According to B3LYP-D4/C-PCM with no outer waters, [VOF4]²⁻ in aqueous solution (distorted square pyramidal, doublet) has a bond distance between V and F of 1.907 Å and a length of the terminal V–oxo bond of 1.615 Å.